Calculated properties

formula & space group & system & theory & remark & result \\
\hline
diamond cubic elemental silicon & - & (Bi_Si + Bi_Si) complex, total magnetic moment 1 μB for q = +1 and 0 μB for q = 0 & HSE06 hybrid DFT & one charge is never the lowest (negative U); it has rearranged away from the named sites; the pair isn't bound at some charges; from an extrapolated curve; such values missed their lab check & Franck–Condon energy EFC in final charge state 0, from the ground-state geometry of initial charge state +1 0.36 eV \\
wurtzite AlN & P63mc & Sb on N's site, net spin 0 μB at charge 0 and 1 μB at charge -1 & HISS & from an extrapolated curve; such values missed their lab check & Franck–Condon energy EFC in final charge state -1, from the ground-state geometry of initial charge state 0 1.29 eV; Huang–Rhys factor S for relaxation in charge state -1 from the geometry of charge state 0 25 \\
alpha-quartz silicon(IV) oxide & P3_221, trigonal & (Li_i + N_O) complex, total magnetic moment 1 μB for q = -1 and 0 μB for q = -2, metastable configuration at q = -2 & HSE06 hybrid DFT & one charge is never the lowest (negative U); the pair isn't bound at some charges; such values missed their lab check & Franck–Condon energy EFC in final charge state -1, from the ground-state geometry of initial charge state -2 2.29 eV; Huang–Rhys factor S for relaxation in charge state -1 from the geometry of charge state -2 77; effective phonon energy ħΩ in charge state -1, along the -1/-2 configuration coordinate 26 meV; effective phonon energy ħΩ in charge state -2, along the -1/-2 configuration coordinate 43 meV; free-to-bound emission linewidth at 0 K (hole capture in charge state -2) 0.74 eV \\